Calculated properties

Formula & Case & Functional & Remark & Quadrupole coupling C_Q of ¹⁷O [MHz] & Field-gradient asymmetry η \\
\hline
amorphous InGaZnO4 of low density (4.75 g/cm³) & O atom (neighbours Ga at 1.92 Å (which has 4 O), In at 2.19 Å (5 O), In at 2.23 Å (5 O), Zn at 2.23 Å (4 O); 3.85 Å from the defect) at an O vacancy (charge 0; the missing O was bonded to 2 Ga and 1 Zn; nearest metals Ga at 2.1 Å, Ga at 2.4 Å, Zn at 2.6 Å, In at 3.6 Å and In at 3.6 Å) & HSE06 on r2SCAN geometries & such values missed their lab check; a learned potential made the glass & 4.11 & 0.46 \\